Computed values

At the HSE06 hybrid DFT level, Cd3SnTe4 [Pm-3m] shows a density of states within about 0.2 eV of the Fermi level of 0.149 states/eV per atom.
According to M11-L, Co2NiSi5Ti [P3m1] has a density of states within about 0.2 eV of the Fermi level of 0.395 states/eV per atom.